Calculated properties

GaSe, sheet, -0.8% biaxial strain in its plane by PBEsol → EA 3.63 eV
monoclinic Ta<sub>2</sub>WTiO<sub>8</sub> in Pm, monoclinic by LDA (remark: doubtful: it includes the strain energy of another functional's geometry) → heat of formation -2.87 eV per atom
tetragonal Pb<sub>2</sub>CuIn in P4/mmm, tetragonal, on the lattice of Pt2CuIn by MACE-MPA-0 (machine-learned potential) → Hill shear modulus 45.42 GPa, Hill Young's modulus E<sub>H</sub> 130.5 GPa, elastic stiffness constant C<sub>11</sub> 390.6 GPa, elastic stiffness constant C<sub>12</sub> 378.8 GPa, elastic stiffness constant C<sub>13</sub> 314.0 GPa, elastic stiffness constant C<sub>33</sub> 346.1 GPa
tetragonal K<sub>2</sub>MgMnF<sub>6</sub> in P4/mmm, tetragonal by PBE+U → volume 14.4 A^3/atom
hexagonal ReFeAs in P-62m, hexagonal, at 5 GPa by PBEsol → theoretical band gap 0.00 eV
rhombohedral Ni<sub>4</sub>AgCuSn<sub>2</sub> in R-3m, rhombohedral by r2SCAN (remark: doubtful: it includes the strain energy of another functional's geometry) → heat of formation -0.05 eV per atom
Hf2Zr3N5 in I4/mmm by MACE-MPA-0 (machine-learned potential) → elastic stiffness constant C<sub>44</sub> 102.3 GPa, polycrystalline Poisson's ratio ν (Hill average) 0.292, longitudinal sound velocity v<sub>l</sub> (polycrystalline) 6.663 km s⁻¹, isotropic aggregate V<sub>S</sub> 3.612 km s⁻¹, elastic-constant Debye temperature T<sub>D</sub> 524.0 K
orthorhombic SnCaHf<sub>2</sub>O<sub>6</sub> in Amm2, orthorhombic by PBE (remark: doubtful) → effective mass of electrons 0.87 m_e